Calculated properties

SrMnSiO5 in C2/c | DFT-r2SCAN | volumetric mass density: 4.53 g/cm3 | signed distance to the hull of all other phases (positive above): 36 meV per atom | atomisation energy per atom: 5.73 eV atom⁻¹
Mo-Pd compound Mo2Pd in P-1 | DFT-r2SCAN | modulus of rigidity: 74 GPa | tensile modulus: 202 GPa
Ag4Zn3 in I4/mmm, (107) surface | DFT-r2SCAN | E_ads of OH (r2SCAN): -0.39 eV | E_ads of OOH (r2SCAN): 3.21 eV | E_ads(OH) − E_ads(OOH) (r2SCAN): -3.6 eV
ordered Cd0.75Zn0.25Te in P63mc | r2SCAN+rVV10 | mean atomic volume: 33 A^3/atom
CsAsSe2 in P21/c | DFT-r2SCAN | modulus of rigidity: 8 GPa | tensile modulus: 21 GPa
Li4TaN3 (lithium tantalum nitride) in Ibca, (010) surface | DFT-r2SCAN | r2SCAN-calculated energy of nondissociative adsorption of H2: -0.14 eV
Li4Ba3SrP4 in P-3m1, (01-14) surface | DFT-r2SCAN | surface energy σ: 0.7 J m-2
Ba8Ca7GdMo7O48Sr8Ta in P1 | DFT-r2SCAN | modulus of rigidity: 59 GPa | tensile modulus: 153 GPa
HfW3Cl10 (hafnium tungsten chloride) in C2/m, S at the Cl position (S_Cl) | the study of a defect (r2SCAN+rVV10, along one configuration coordinate) | room-temperature linewidth of the acceptor emission band: 0.39 eV | total Huang-Rhys (HR) factor of the defect centre: 15.9
CuMo2O6 (copper molybdenum oxide) in P-1 | r2SCAN+U | mean atomic volume: 14 A^3/atom
TlNbO4 (thallium niobium oxide) in P2/c, neutral O monovacancy (V_O) | DFT-HSE06 | change in total cell magnetization due to one vacancy: 0.00 Bohr magnetons
C2PbZr3 MAX phase | DFT-r2SCAN | net magnetization: 0.0 μB/atom
iridium(IV) sulfide (IrS2) in Pnma | a search for surface states (r2SCAN) (remark: may differ on a face or cut of like energy) | computed total in-gap energy width of surface states: 0.61 eV
MgZnMoO5 (magnesium zinc molybdenum oxide) in C2/m | DFT-r2SCAN | net magnetization: 0.0 μB/atom
La3Nb2N6 (lanthanum niobium nitride) in I4/mmm, spin-unpolarized | DFT-r2SCAN | computed energy band gap: 0.0 eV
Ca2Y2Mn2O9 (calcium yttrium manganese oxide) in P321 | DFT-HSE06 | E_form: -2.7 eV atom⁻¹
half-Heusler titanium cobalt antimonide (331) surface, spin-unpolarized | DFT-r2SCAN (remark: may be polar) | surface energy σ: 2.1 J m-2
Li7BiSe2 in I4/mmm | DFT-HSE06 | computed lowest direct bandgap: 2.10 eV | computed band gap with SOC: 0.97 eV
AlCa15CdIn31O64 in R3m | DFT-r2SCAN | volumetric mass density: 5.58 g/cm3 | signed distance to the hull of all other phases (positive above): 26 meV per atom | atomisation energy per atom: 4.83 eV atom⁻¹
BiIn2O3F3 in P21/c | a fit to the RPA's screening (on r2SCAN's bands) | inverse screening length: 1.38 Å⁻¹
AlIrCl6 (aluminum iridium chloride) in C2 | DD-r2SCANH with spin-orbit coupling | Eg^dir − Eg (DD-r2SCANH): 0.03 eV
Sr2LaAlO5 in P21/c | DFT-HSE06 | computed energy band gap: 5.8 eV
Rh2ZnTe (rhodium zinc telluride) in P4/nmm, (001) surface | RPBE (remark: on (001), next to Rh) | dissociative adsorption barrier of gas-phase H2 (RPBE): 1.70 eV | H2 dissociation TS energy (RPBE): 1.70 eV | dissociative chemisorption energy of H2 with fragments on neighbouring sites at the RPBE level: 0.19 eV
CClPa2 in R-3m | r2SCAN+rVV10 (remark: the magnetic order is undecided) | largest atom-resolved magnetic moment: 0.06 Bohr magnetons | Js: 0.04 T | magnitude of the spin polarisation of the Fermi-level density of states: 9 % | energy of the lowest non-ferromagnetic order relative to the ferromagnetic state: 0.0 meV per magnetic atom
AcRu2Ge2 (actinium ruthenium germanide) in Pnma | DFT-r2SCAN | E_form: -0.5 eV atom⁻¹
Ga8Si48Te7 in R3m | r2SCAN+D4 | E_form: 0.0 eV atom⁻¹
TiNiB2 (titanium nickel boride) in Cmcm, (150) surface, spin-unpolarized | DFT-r2SCAN | surface energy σ: 2.9 J m-2
Pd3CuAs8 in R-3, compare: mixture | RPBE | RPBE equilibrium volume: 18.98 A^3/atom | ΔEf (RPBE): -0.131 eV atom⁻¹
Cu3OCl in P213 | r2SCAN+rVV10 | net magnetization: 0.0 μB/atom
Ru-Zn-Al compound Ru5ZnAl7 in P-1, (231) surface | DFT-r2SCAN | surface energy σ: 2.0 J m-2
CuReO4 in P-43m, (110) surface | r2SCAN+U+rVV10 | VBM depth below vacuum: 7.2 eV
Ga2AlP3HCl in C2/m | r2SCAN+rVV10 | incompressibility: 37 GPa